DFT results

Calculations on a neutral Se-on-Ga antisite in ZrGaSe (space group P4/nmm) (24-atom cell) with PBEsol yield an average DOS within approximately ±0.4 eV of the Fermi level of 0.326 states/eV per atom.